Simulation summary

cubic MgO (110) slab model (rock salt, Fm-3m, 10 cation layers, no substrate), 2×2 cell, with 1 × (O replaced by 2 Cl) on each face per 50 Å² cell
functional: r2SCAN+rVV10
remark: not checked against measurements
mean bond length of O bound to 5 cations (at the surface): 2.10 Å
mean Bader charge of O bound to 5 cations (at the surface): -1.66 e